Compound & Space group & Case & Method & Remark & Surface energy per unit area [J m-2] & expt. \\
\hline
B2 potassium iodide & - & (110) facet, t$_{film}$ = 9.2 Å & PET-MAD-S 1.6 (machine-learned potential) & - & 0.16 & KI (Fm-3m): surface energy = 0.139 J/m² ((001) face, extrapolated to 0 K, cleavage or contact angle) \\
osbornite (titanium nitride) & - & (001) facet, t$_{film}$ = 10.6 Å & PBE & - & 1.24 & - \\
NaCl-type cesium iodide & - & (110) facet, t$_{film}$ = 13.5 Å & PET-OMAD-S (machine-learned potential) & - & 0.13 & - \\
CaMnSn & P4/nmm & (100) surface, 6.7 Å film & r²SCAN & not the ground state; doubtful: it includes the strain energy of another functional's geometry & 0.97 & - \\
LaAuO2 & R-3m & (11-20) surface, 7.8 Å film & PW91 & doubtful: it includes the strain energy of another functional's geometry & 0.62 & - \\
niningerite (magnesium sulfide) & - & (001) facet, t$_{film}$ = 10.4 Å & PET-OMat-S (machine-learned potential) & - & 0.38 & - \\
Ga5AsSb4 & Imm2 & (100) surface, 6.5 Å film & MACE-MPA-0 (machine-learned potential) & - & 0.43 & - \\
TiSiO$_4$ (titanium orthosilicate) & C2/m & (100) facet, t$_{film}$ = 8.9 Å & MACE-MPA-0 (machine-learned potential) & - & 0.83 & - \\
TaNbC2 & P4/mmm & (110) surface, 8.9 Å film & PET-OMat-S (machine-learned potential) & - & 1.15 & - \\
HfZrO$_4$ (HZO) & I4$_1$/a & (110) facet, t$_{film}$ = 5.4 Å & RPBE & doubtful: it includes the strain energy of another functional's geometry & 1.28 & - \\
Ni$_3$Pt & C2/c & (001) facet, t$_{film}$ = 7.3 Å & RPBE & doubtful: it includes the strain energy of another functional's geometry & 1.79 & - \\
HfTiO$_4$ (hafnium titanate) & Pc & (010) facet, t$_{film}$ = 14.7 Å & LDA & - & 1.43 & - \\
KS$_2$Y & R-3m & (11-20) facet, t$_{film}$ = 4.1 Å & PET-OMAD-S (machine-learned potential) & - & 0.57 & - \\
Cr$_7$W$_6$ & R-3m & (10-11) facet, t$_{film}$ = 8.2 Å & r²SCAN & doubtful: it includes the strain energy of another functional's geometry & 3.62 & - \\
AlGaNiRu & P4mm & (110) facet, t$_{film}$ = 4.2 Å & PBEsol & - & 2.05 & - \\
GaPO$_4$ (gallium phosphate) & I-4 & (100) facet, t$_{film}$ = 4.9 Å & PBE & doubtful: it includes the strain energy of another functional's geometry & 0.85 & - \\
Hf$_2$N$_5$W$_2$ & C2/m & (010) facet, t$_{film}$ = 4.3 Å & PBEsol & - & 1.44 & - \\
zinc-blende aluminum nitride & - & (110) facet, t$_{film}$ = 7.7 Å & r²SCAN & doubtful: it includes the strain energy of another functional's geometry & 2.54 & - \\
Co$_2$Si$_2$TiV & P2$_1$/m & (010) facet, t$_{film}$ = 3.6 Å & WC & doubtful: it includes the strain energy of another functional's geometry & 2.80 & - \\
zinc-blende ZnTe & - & (110) facet, t$_{film}$ = 8.6 Å & SCAN & doubtful: it includes the strain energy of another functional's geometry & 0.33 & surface energy = 0.56 J/m² ((110) face, fracture energy, fracture experiments) \\
γ-nickel & - & (001) facet, t$_{film}$ = 10.4 Å & PET-OMat-S (machine-learned potential) & - & 2.44 & Ni (fcc, Fm-3m): mean surface energy = 2.27 J/m² (value for 0 K) \\
Ta$_2$VW$_3$ & Cmmm & (010) facet, t$_{film}$ = 4.5 Å & PBEsol & - & 3.09 & - \\
GaN$_2$Sc & P3m1 & (11-20) facet, t$_{film}$ = 5.1 Å & PBE & - & 1.40 & - \\
rutile germania & P4$_2$/mnm & (100) facet, t$_{film}$ = 6.6 Å & PBE & doubtful: it includes the strain energy of another functional's geometry & 0.86 & - \\
MgO$_2$Zn & P3m1 & (11-20) facet, t$_{film}$ = 9.9 Å & PW91 & - & 1.27 & - \\
L21 InMnNi$_2$ & - & (110) facet, t$_{film}$ = 4.3 Å & PW91 & doubtful: it includes the strain energy of another functional's geometry & 1.24 & - \\
Sn2GeSiO8 & Cmm2 & (100) surface, 9.6 Å film & RPBE & - & 0.78 & - \\
Ir$_4$Pt & I4/m & (110) facet, t$_{film}$ = 12.9 Å & PET-MAD-S 1.6 (machine-learned potential) & - & 3.03 & - \\
YAlO$_3$ (yttrium orthoaluminate) & R-3c & (11-20) facet, t$_{film}$ = 10.5 Å & LDA & doubtful: it includes the strain energy of another functional's geometry & 1.81 & - \\
MoTaW & P3m1 & (11-20) facet, t$_{film}$ = 9.1 Å & MACE-MPA-0 (machine-learned potential) & - & 2.99 & - \\
zinc-blende boron nitride & - & (110) facet, t$_{film}$ = 7.7 Å & PBE & - & 2.77 & - \\
AuBiInNi$_2$ & P3m1 & (11-20) facet, t$_{film}$ = 8.7 Å & PBEsol & - & 1.05 & - \\